Bi atom migration along the coincidence-matched Cu(111)/TiN(111) heterointerface with N-terminated TiN, matched at 4:3 surface cells, rotated by 30°, TiN strained by -2.4% and -2.4% / r²SCAN (remark: this method missed its lab check; an idealized interface) / relative energy of substitutional Bi, referenced to the most stable Bi state there 0.41 eV / energy of the Bi_Cu–v_Cu pair above the most favourable Bi configuration there 0.00 eV